[r²SCAN] Sn3Ga2Sm3 [Cmcm, orthorhombic]: G-modulus = 40 GPa, Young modulus = 101 GPa
[r²SCAN+rVV10] Ni3Ta2S8 [Pbam, orthorhombic]: G-modulus = 34 GPa, Young modulus = 80 GPa
[r²SCAN+U] V6CdCu9K2O26 [Pm, monoclinic]: G-modulus = 21 GPa, Young modulus = 59 GPa
[GGA-PBEsol] SnZr2N [P63/mmc, hexagonal]: G-modulus = 80 GPa, Young modulus = 204 GPa
[LDA] milotaite (PdSbSe): G-modulus = 39 GPa, Young modulus = 106 GPa
[r²SCAN] BeSc2Si3 [P6/mmm, hexagonal]: G-modulus = 80 GPa, Young modulus = 191 GPa
[r²SCAN] Cu2Te2Se [P-1, triclinic]: G-modulus = 17 GPa, Young modulus = 44 GPa
[r²SCAN+rVV10] ecandrewsite (zinc metatitanate): G-modulus = 66 GPa, Young modulus = 179 GPa
[r²SCAN+rVV10] Cu3TiTe4 [P-43m]: G-modulus = 15 GPa, Young modulus = 40 GPa
[r²SCAN+rVV10] CdZnGe2P4 [I-4]: G-modulus = 46 GPa, Young modulus = 116 GPa
[r²SCAN] Zn2Pb3O8 [C2/m, monoclinic]: G-modulus = 39 GPa, Young modulus = 105 GPa
[r²SCAN] CsTbTe4 [P4/nbm]: G-modulus = 17 GPa, Young modulus = 42 GPa
[r²SCAN] Mn2SiB2 [Cmmm, orthorhombic]: G-modulus = 128 GPa, Young modulus = 310 GPa
[r²SCAN+rVV10] ZnCu2SiSe2S2 [C2, monoclinic]: G-modulus = 34 GPa, Young modulus = 91 GPa
[r²SCAN] TaInS2 [P-6m2, hexagonal]: G-modulus = 32 GPa, Young modulus = 81 GPa
[r²SCAN] InScSe2 [R-3m, rhombohedral]: G-modulus = 27 GPa, Young modulus = 67 GPa
[r²SCAN] Al2NiTi3O [Fd-3m, cubic]: G-modulus = 130 GPa, Young modulus = 311 GPa
[r²SCAN] ordered Hf0.75Zr0.25O2 [P1, triclinic]: G-modulus = 100 GPa, Young modulus = 258 GPa
[r²SCAN+rVV10] Sr3Ge2Sb4 [P21/c, monoclinic]: G-modulus = 24 GPa, Young modulus = 60 GPa
[r²SCAN] Rh4FeSi2 [R-3m, rhombohedral]: G-modulus = 96 GPa, Young modulus = 252 GPa
[r²SCAN] BaSnP2O8 [C2/m, monoclinic]: G-modulus = 42 GPa, Young modulus = 104 GPa
[r²SCAN+rVV10] Y2CaO2 [I4/mmm, tetragonal]: G-modulus = 25 GPa, Young modulus = 64 GPa
[r²SCAN] RbV4O10 [C2/m]: G-modulus = 34 GPa, Young modulus = 87 GPa
[r²SCAN+U] MnNiP2O7 [C2, monoclinic]: G-modulus = 58 GPa, Young modulus = 152 GPa
[r²SCAN] CoV2Se4 [C2/m]: G-modulus = 44 GPa, Young modulus = 109 GPa
[r²SCAN] Cr2Sc4O9 [P-3c1, trigonal]: G-modulus = 93 GPa, Young modulus = 241 GPa
[r²SCAN+rVV10] Sr3CaO4 [Pm-3m]: G-modulus = 65 GPa, Young modulus = 161 GPa
[r²SCAN+rVV10] PdGdSi3 [I4mm, tetragonal]: G-modulus = 49 GPa, Young modulus = 129 GPa
[r²SCAN+U] Fe2O9S2 [C2/m, monoclinic]: G-modulus = 36 GPa, Young modulus = 89 GPa
[r²SCAN] Co2DyGe2 [I4/mmm, tetragonal]: G-modulus = 74 GPa, Young modulus = 186 GPa
[r²SCAN] Ti3Co4Ga [R-3m]: G-modulus = 103 GPa, Young modulus = 257 GPa
[r²SCAN+rVV10] NbKSe3 [P21/c, monoclinic]: G-modulus = 11 GPa, Young modulus = 27 GPa